DFT results

1. Hf2ZrSnSe8 (P2/m), Sb substituting for Se (site 3 of 4), 1 in 16: rev-vdW-DF2 computed gap between filled and empty levels 0.000 eV
2. Cd3 Hg1 Te6 Zn2 (P3m1, #156), As dopant on a Te site (site 6 of 6), 4.17% As: r²SCANh computed gap between filled and empty levels 0.000 eV
3. rock salt yttrium nitride, Ru dopant on an Y site, 25% Ru: DFT (r2SCAN) computed gap between filled and empty levels 0.000 eV
4. Eu2SiS4 (europium thiosilicate) (P2_1/m, #11), Lu dopant on a Eu site (site 2 of 2), 25% Lu: hybrid DFT (HSE06) computed gap between filled and empty levels 0.000 eV
5. TaAs (tantalum arsenide) (I4_1md, #109), Hf dopant on a Ta site, 1 in 18: hybrid DFT (HSE06) computed gap between filled and empty levels 0.000 eV
6. ZnTe (zinc telluride) (P6_422, #181), Ga dopant on a Zn site, 1 in 12: DFT-PBEsol computed gap between filled and empty levels 0.000 eV
7. C7 Ge1 Si8 (F-43m, #216), neutral Ge-on-Si antisite defect (3-fold site), 64-atom cell: hybrid DFT (HSE06) computed gap between filled and empty levels 0.133 eV
8. Y2Se2Te (Immm), P substituting for Te, 1 in 7: hybrid DFT (HSE06) computed gap between filled and empty levels 1.200 eV, net spin moment of the cell 1 μB, largest spin moment on one atom 0.635 μB
9. In1 O6 Rh1 Sr3 (R-3c, #167), Ru dopant on a Rh site, 1 in 4: hybrid DFT (HSE06) computed gap between filled and empty levels 2.158 eV, net spin moment of the cell 1 μB, largest spin moment on one atom 0.822 μB
10. Al2 N1 P1 (R3m, #160): PBEsol+D3(BJ) computed gap between filled and empty levels 0.000 eV
11. ordered Cd0.5Hg0.5S0.625Te0.375 (Pm, #6): hybrid DFT (HSE06) computed gap between filled and empty levels 0.140 eV, computed widest gap near the Fermi level 0.402 eV
12. Sr2SnO4 (Pbam), neutral Sn vacancy, 28-atom cell: GW (G0W0 from HSE06) computed gap between filled and empty levels 2.530 eV